When a L12 MgPt3(311) slab (10.6 Å thin film) is calculated with HISS, the E_vac − EF is 4.7 eV.
We ran WC on a thin film exposing the (11-20) face of CaPtAl2 (approximately 9 Å thick, indexed in the unit cell of the ordered structure) and found that its E_vac − EF is 3.9 eV.
When a RhPt2Ge4(010) slab (C2/m) (8.4 Å thin film) is calculated with DFT (r2SCAN), the E_vac − EF is 4.5 eV.
We ran DFT (r2SCAN) on a BaCuBi(100) slab (I41md) (9.4 Å thin film) and found that its E_vac − EF is 2.8 eV.
When the (111) surface of La6NiSn2 (Fm-3m) (17.6 Å film) is calculated with DFT-PBEsol, the E_vac − EF is 2.9 eV.
We ran DFT (r2SCAN) on a thin film exposing the (0001) face of Pt2In3 (approximately 11 Å thick, with Zn on the outermost In sites) and found that its E_vac − EF is 4.7 eV.
When the (100) surface of YPdAuAg (I-4m2) (4.2 Å film) is calculated with hybrid DFT (HSE06), the E_vac − EF is 3.9 eV.
When a B2NP(100) slab (P-4m2) (4.3 Å thin film) is calculated with hybrid DFT (HSE06) (remark: doubtful), the E_vac − EF is 5.7 eV.
When the (100) surface of Au2Cu2SnSb (I4mm) (4.2 Å film) is calculated with DFT (r2SCAN), the E_vac − EF is 4.1 eV.
We ran DFT (r2SCAN) on a Nb2CN(11-20) slab (P63/mmc) (6.2 Å thin film) and found that its E_vac − EF is 3.7 eV.
We ran DFT (LDA) on the (100) surface of Sc6Zr2O (C2/m) (11.6 Å film) and found that its E_vac − EF is 3.6 eV.
We ran r²SCAN+SOC on a BaCu4P2(10-11) slab (R-3m) (3.4 Å thin film) and found that its E_vac − EF is 3.1 eV.
When a 2D form of Ti2ZrMoSe8 (C2/m) (1 monolayer) is calculated with DFT (r2SCAN), the E_vac − EF is 5.6 eV.
When the (100) surface of LaAgCuGe2 (I-4m2) (6.4 Å film) is calculated with r²SCAN+D3(BJ)-ATM+SOC, the E_vac − EF is 3.9 eV.
We ran r²SCAN+D3(BJ) on a Rh3GeBi2(100) slab (Cmc21) (11.6 Å thin film) and found that its E_vac − EF is 4.3 eV.
We ran hybrid DFT (HSE06) on the (101) surface of bct Sn (I4/mmm) (7.7 Å film) and found that its E_vac − EF is 3.8 eV. Experiment gives Sn (I41/amd) a work function of 4.4 eV (clean surface in vacuum).
We ran DFT (r2SCAN) on a (10-10) film of La3IrNi2Zn3 (about 12 Å thick (on the ordered crystal's own axes), with Ce for the outermost La) (remark: doubtful) and found that its E_vac − EF is 2.8 eV.
We ran hybrid DFT (HSE06) on the (11-20) surface of NiTe (R3m) (10.3 Å film) and found that its E_vac − EF is 5.0 eV.
When a LaAg2Sn2(100) slab (I4/mmm) (4.5 Å thin film) is calculated with HSE12, the E_vac − EF is 4.1 eV.
We ran DFT (LDA) on a PtPdTe2Se2(010) slab (P21/c) (9.8 Å thin film) and found that its E_vac − EF is 5.1 eV.
When a Hf5C4N(010) slab (Immm) (4.6 Å thin film) is calculated with DFT (r2SCAN), the E_vac − EF is 2.7 eV.
We ran SOGGA on a SrCu4Sn2(101) slab (I4/mcm) (14.0 Å thin film) and found that its E_vac − EF is 3.8 eV.
We ran HSE12s on the (100) surface of LaIrSn3 (I4mm) (4.8 Å film) and found that its E_vac − EF is 4.1 eV.
We ran BEEF-vdW on an ordered Ba2.5Ca0.5Mg2(101) slab (P4/mmm) (8.4 Å thin film) and found that its E_vac − EF is 2.7 eV.